HISS predicts that an O vacancy close to the SiO2/GaN interface for the two polar orientations of GaN (6.1 Å into the amorphous SiO2 from interface 1, the Ga face, (0001), of GaN against SiO2, total charge 0, reaction: Si-Si + H2O → Si-OH + H-Si) (remark: one path at one site in one model; may include a change elsewhere in the stack; not checked against measurements) has a forward activation energy of 0.93 eV, a reverse barrier of 3.77 eV and a ΔE = E_final − E_initial of -2.85 eV.
rev-vdW-DF2 predicts that a single Co adatom on bare GaN(10-10) (remark: the same calculation in r2SCAN+rVV10 missed its lab check on barriers; assumes that the spin changes freely along the path; functionals disagree on its spin) has a lowest hopping diffusion barrier of 0.330 eV and a hopping diffusion barrier along the second easiest direction of 1.381 eV.
PBEsol predicts that Co at the Σ5 (310)[001] symmetric tilt grain boundary in fcc Ir (one solute atom per 0.94 nm²) (remark: only its sign in r2SCAN was checked against measurements) has a Rice-Wang change in work of separation per solute atom, solute at its most stable site on either fracture surface (negative if embrittling) of -0.37 eV.
r2SCAN gives interstitial H in MgO (Fm-3m) (charge +1) a net Bader charge of one oxygen atom located 1.0 Å from the centre of the defect of -1.50 e, a mean Bader charge per atom for 3 Mg atoms lying 1.9 Å from the defect center of 1.66 e, a mean Bader charge per atom for 3 O atoms lying 2.2 Å from the defect center of -1.66 e, a net Bader charge of one magnesium atom located 2.7 Å from the centre of the defect of 1.67 e, a mean Bader charge per atom for 3 Mg atoms lying 2.8 Å from the defect center of 1.67 e and a mean Bader charge per atom for 4 O atoms lying 3.1 Å from the defect center of -1.67 e.
PBE0-D3(BJ) predicts that the gas-phase reaction B(OMe)3 + NH3 → B(NH2)(OMe)2 + MeOH (remark: not checked against measurements; the barrier from the reactants' complex may be much higher) has a single-step enthalpy of the transition state relative to separated reactants at 298 K of 92.9 kJ mol⁻¹ and a ΔS‡ (298 K, 1 bar), one step, relative to separated reactants of -153 J/(mol K).
PBEsol gives strontium- and titanium-codoped wurtzite AlN, with 4.17% and 4.17% of cation sites occupied, respectively (stress-free, one quasi-random Al44Sr2Ti2N48 cell) (remark: not checked against measurements) a unit-cell edge length a of 3.157 Å and a lattice constant c of 5.021 Å.
CCSD(T)//ωB97X-D3(BJ) gives the gas-phase dissociative electron attachment e⁻ + TaCl2(NMe2) → TaCl(NMe2) + Cl⁻ (remark: not checked against measurements; a ground state's spin is unsure) a thermodynamic threshold (T = 0 K) of 1.28 eV.
r2SCAN+rVV10 gives the bcc Mo(110) / one sheet of graphene / hcp Ru(0001) junction (listed from the bottom up, matched at 17:24:18 surface cells, strained by up to 2.6%, each crystal's close-packed rows turned from the last one's by 5° then 29°, taking the sheet's zigzag rows) (remark: an idealized interface; a layer is distorted or partly rebuilt) an interlayer spacing (between the lower Mo and the graphene) of 2.56 Å and a shortest Mo-C distance (between the lower Mo and the graphene) of 2.23 Å.